Q: What does r²SCAN give for the (100) face of ZnNi4U (space group #216)?
A: The work function is 3.39 eV.

Q: What does r²SCAN give for the (010) face of ScSi (space group #62)?
A: The work function is 3.83 eV.

Task: estimate the r²SCAN result for the (100) face of fcc Sc.
Answer: work function 3.17 eV
In the lab, Sc (hcp, P63/mmc) shows a work function of 3.5 eV.

Task: estimate the r²SCAN+rVV10 result for the (110) face of Zn2ScGe (space group #123).
Answer: work function 4.04 eV

Task: estimate the r²SCAN result for the (111) face of Zn2IrCe (space group #63).
Answer: work function 3.34 eV

Task: estimate the r²SCAN result for the (112) face of V2TiB4 (space group #71).
Answer: work function 4.57 eV

Q: What does r²SCAN give for the (131) face of AlTiSi (space group #63)?
A: The work function is 4.24 eV.

Task: estimate the r²SCAN result for the (101) surface of MnAu (space group P4/mmm).
Answer: work function 4.31 eV

Q: What does r²SCAN give for the (101) surface of L10 NiCu (space group P4/mmm)?
A: The work function is 4.93 eV.

Task: estimate the PBEsol result for the (103) surface of BiSc2O2 (space group I4/mmm).
Answer: work function 3.74 eV

Q: What does r²SCAN give for the (010) surface of HfMnSi2 (space group Pbam)?
A: The work function is 3.66 eV.

Task: estimate the r²SCAN+rVV10 result for the (001) face of Ti6Ge5 (space group #72).
Answer: work function 3.61 eV